LiCaAs in P-62m; r²SCAN+rVV10; computed band gap: 1.65 eV
LaYV2O6 in P21/m; HSE; computed band gap: 2.78 eV
Li3NbSe4 in Pna21; HSEsol; computed band gap: 2.66 eV
KTa3InSb4 in P6/mmm; r²SCAN; computed band gap: 0.00 eV
Mg4Pd7Bi in P4/nmm; GGA-PBEsol; computed band gap: 0.00 eV
PrNi7 in C2/m; r²SCAN (remark: 4f levels left out); computed band gap: 0.00 eV
DySbTe in P4/nmm; r²SCAN (remark: 4f levels left out); computed band gap: 0.00 eV
Mg22Ti6O27 in R-3m; HSE; computed band gap: 0.41 eV
MoSi62N in R3m; HSE; computed band gap: 0.77 eV
TaCu3Po3Se in Cm; HSE; computed band gap: 0.85 eV
CdZnBe3S5 in P21; HSE; computed band gap: 4.41 eV
Hg3W8S16 in P-3m1; r²SCAN; computed band gap: 1.46 eV
Co2O3 in Pbcn; HSE; computed band gap: 3.58 eV [lab value: Co2O3 (phase not stated): band gap = 1.8 eV (approximate value)]
LiCu3Si2O6 in C2/m; HSE; computed band gap: 3.27 eV
NaZn3GaTeSe4 in P212121; r²SCAN+rVV10; computed band gap: 1.74 eV
Cs2HgSe in Fm-3m; HSE; computed band gap: 2.43 eV
Sm2O2(CO3) in C2/c; HSE (remark: 4f levels left out); computed band gap: 5.81 eV
Mg7MnScGa8Al7O32 in P1; HSE; computed band gap: 3.00 eV
AgCuCdSiSe4 in I-4; HSE; computed band gap: 1.38 eV
K3TlTiO2F4 in Cm; DD-r²SCANH with spin-orbit coupling; computed band gap: 5.45 eV
Y2Bi4O8Te in P4/mmm; HSE06 with spin-orbit coupling; computed band gap: 0.46 eV
Al7IrW12O48 in P1; r²SCAN; computed band gap: 2.75 eV
Mg3ZnSc8Se16 in R3m; G0W0 with spin-orbit coupling; computed band gap: 2.23 eV
(NH4)3RbSn4Cl12 in P1; HSE; computed band gap: 4.27 eV